Pd at the coincidence interface of Rh(111) with Al-terminated α-Al2O3(0001), most stable site, one solute atom per 0.75 nm², matched at 3:1 surface cells, rotated by 30°, Al2O3 strained by -2.2% and -2.2% | DFT-r2SCAN (remark: an idealized interface, with no sites tried inside the Al2O3; the host has moments that may be an artifact) | nearest O neighbour distance from the Pd solute 2.43 angstrom | nearest Al neighbour distance from the Pd solute 2.51 angstrom | nearest Rh neighbour distance from the Pd solute 2.64 angstrom | Hirshfeld spin moment of the Pd solute 0.01 Bohr magnetons | palladium solute atomic volume from Voronoi analysis 14.0 Å³